First-principles data

We ran r²SCAN ΔSCF on r²SCAN+rVV10 geometries on a P atom (in ClP; bonded to Cl, and to 3 Ir of the surface) of reacted PCl3 (split into ClP (on Ir) and 2 × Cl (on Ir)) on clean (111) surface of iridium (0.98 nm⁻² coverage) (remark: not checked against measurements; other products may be lower) and found that its P 2p3/2 binding energy shift relative to P bonded to 3 Cl in gas-phase PCl₃, with the work function of the adsorbate-free surface added is -4.19 eV, its initial-state P 2p3/2 binding energy shift (vs. P bound to 3 Cl in gaseous PCl₃, work function of the adsorbate-free surface added) is -0.54 eV and its screening contribution to the P 2p3/2 binding energy shift with respect to P bound to 3 Cl in gaseous PCl₃, with the work function of the adsorbate-free surface added is -3.65 eV.